First-principles data

r2SCAN+rVV10 gives a single titanium adatom at the B-type step edge, with its triangular microfacet, on copper (111) a dNN(Cu) at the step foot of 2.53 Å, a qB at the foot of the step of 1.10 e and a magnitude of the Hirshfeld spin moment at the step's foot of 1.65 μB.